Simulation summary

Calculations on P replacing Ge (PGe) (next to 4 Ge) in ordered Si0.5Ge2.5C (P-42m) (sublattice concentration 1/20) with DFT (LDA) yield a density of states within about 0.4 eV of the Fermi energy of 0.114 states/eV per atom. Calculations on the (100) facet of Ge2SiC (Pmn21) (7.7 Å thick film) with DFT-PBEsol yield an average nearest-neighbor distance ⟨d_NN⟩ of 2.064 Å, a film thickness (nucleus to nucleus) of 7.875 Å and a shortest interatomic contact of 1.804 Å. With DFT-PBE, we obtain for the neutral As vacancy (VAs) in InAs (Imm2) (+2.25% biaxial strain in the (110) plane, 32-atom supercell) an average outward breathing displacement of the defect's nearest neighbours of 0.037 Å and a largest atomic shift in the host crystal of 0.547 Å. Calculations on Mn2SrBaO6 (P-6m2) with LDA+U (remark: not the ground state) yield a V/N of 13 Å3/atom. With DFT (r2SCAN), we obtain for the (100) facet of NiPtGeSi (Pmn21) (10.7 Å thick film) a surface energy per unit area of 1.6 J/m². When AlAs (F-43m) is measured, the formation enthalpy is -27.8 kcal/mol, or -0.603 eV/atom (298 K). With DFT-PBEsol, we obtain for zinc-blende AlAs (F-43m) a formation energy per atom of -0.4 eV/atom. With DFT (r2SCAN), we obtain for the (11-20) surface of In2GaTe2Se (P3m1) (4.2 Å film) an average nearest-neighbor distance ⟨d_NN⟩ of 2.740 Å, a film thickness (nucleus to nucleus) of 2.830 Å and a shortest interatomic contact of 2.489 Å. As measured, FePt3 (Pm-3m) has an ordered moment of 3.3 μB (for Fe). With DFT-PBE, we obtain for FePt3 (P4/mmm) a density of states within about 0.4 eV of the Fermi energy of 0.949 states/eV per atom and a largest atomic spin magnetic moment of 3.350 μB. With DFT (r2SCAN), we obtain for a neutral O self-interstitial (O_i) in Zn2CdMgO4 (Pm) (32-atom supercell, referenced to the pure elements) a defect formation energy of 1.3 eV. Calculations on the (100) facet of ZnSrNF (P4/nmm) (5.5 Å thick film) with DFT-PBE yield an E_vac − E_VBM of 3.5 eV. Calculations on a 2D sheet of β-PbO (Pbcm) (3L) with PBE+D3(BJ) yield an average nearest-neighbor distance ⟨d_NN⟩ of 2.255 Å, a thickness between the outermost atoms of 14.54 Å and an average layer spacing d_avg of 5.906 Å. With PET-OMat-S (machine-learned potential), we obtain for SnNiAg2 (P4/nmm) an elastic constant C11 of 131.4 GPa, an elastic constant C12 of 58.32 GPa, an elastic constant C13 of 87.70 GPa, an elastic constant C33 of 79.66 GPa and an elastic constant C44 of 32.86 GPa. Calculations on the (010) facet of Na2Te (Pnma) (7.2 Å thick film) with PBE0@PBE yield a calculated E_g of 3.0 eV. Calculations on the neutral Re vacancy (VRe) in cubic ReO3 (Pm-3m) (Re-rich environment, 32 atoms per supercell) with DFT (r2SCAN) yield a defect formation energy of 12.5 eV. Calculations on WMoNa4O8 (F-43m) with HSE06@PBE yield a calculated E_g of 6.4 eV. Calculations on the neutral Cr vacancy (VCr) in a sheet of CrOCl (calculated in a cell of 24 atoms) with DFT (LDA) (remark: doubtful) yield an electron work function of 6.4 eV. Calculations on Pb replacing Y (PbY) in Ga2InYN4 (I-4) (sublattice concentration 1/4) with LAK (remark: doubtful: it includes the strain energy of another functional's geometry) yield an energy of substitution of 5.1 eV. When NbC (Fm-3m) is measured, the mean surface energy is 2.35 J/m². Calculations on the (001) surface of rock-salt NbC (Fm-3m) (6.7 Å film) with DFT-PBEsol yield a surface energy per unit area of 1.7 J/m². With PBE+D3(BJ), we obtain for a 2D sheet of 6R-TaS2 (R3m) (3L) an average nearest-neighbor distance ⟨d_NN⟩ of 2.467 Å, a thickness between the outermost atoms of 14.80 Å and an average layer spacing d_avg of 5.840 Å. Calculations on ordered In0.5Al0.5As (Cm) with DFT (r2SCAN) yield a unit cell dimension a of 21.61 Å, a unit-cell parameter b of 4.149 Å, a c of 6.822 Å, a density of 4.750 g/cm³, an average nearest-neighbor distance ⟨d_NN⟩ of 2.498 Å and a β (conventional cell) of 90.00 °. With DFT-PBE, we obtain for a neutral Al self-interstitial (Al_i) in AlInO3 (R3m) (35-atom supercell, referenced to the pure elements) (remark: doubtful) a defect formation energy of 2.9 eV. With PBE0+D3(BJ), we obtain for the (100) facet of InScY2N4 (I-4m2) (7.2 Å thick film) an E_vac − E_VBM of 4.5 eV. Calculations on MoPBr (P63mc) with PBE+D3(BJ) yield a unit cell dimension a of 3.209 Å, a c of 12.29 Å, a density of 6.268 g/cm³, an average nearest-neighbor distance ⟨d_NN⟩ of 2.488 Å and an average layer spacing d_avg of 6.143 Å. With DFT-PBEsol, we obtain for the (100) surface of WReCo2P2 (Pmn21) (3.8 Å film) a density of states within about 0.2 eV of the Fermi energy of 1.092 states/eV per atom. Calculations on a neutral Zn vacancy (site 5 of 6) in Zn3S2Se (Cm) (36-atom cell, from the pure elements) with PET-OMat-S (machine-learned potential) yield a defect formation energy of 3.4 eV. Calculations on the (11-20) facet of hexagonal CdSe (4.3 Å thick film) with DFT-PBEsol yield an average nearest-neighbor distance ⟨d_NN⟩ of 2.564 Å, a film thickness (nucleus to nucleus) of 2.590 Å and a shortest interatomic contact of 2.564 Å. Calculations on the (100) facet of W2NbSi6 (C2/m) (8.0 Å thick film) with DFT-PBE yield a density of states within about 0.2 eV of the Fermi energy of 0.587 states/eV per atom. Calculations on the (010) surface of TaW (Cmmm) (9.3 Å film) with DFT-PBE yield a surface energy per unit area of 2.7 J/m². Calculations on the (110) surface of MnCoAl2 (P4/mmm) (4.0 Å film) with DFT-PBEsol yield a density of states within about 0.2 eV of the Fermi energy of 0.932 states/eV per atom, an electron spin polarization in an energy window around E_F of -15.66 % and a largest atomic spin magnetic moment of 2.838 μB. With DFT-PBEsol, we obtain for In replacing Zn (InZn) in Al4ZnPd (R-3m) (sublattice concentration 1/4) a density of states within about 0.4 eV of the Fermi energy of 0.307 states/eV per atom. Calculations on the (001) surface of FeCo3 (C2/c) (8.1 Å film) with AM05 yield a calculated E_g of 0.0 eV. Calculations on the (11-20) facet of Al2In3AsSb4 (R3m) (8.9 Å thick film) with DFT-PBEsol yield an average nearest-neighbor distance ⟨d_NN⟩ of 2.669 Å, a film thickness (nucleus to nucleus) of 7.682 Å and a shortest interatomic contact of 2.469 Å.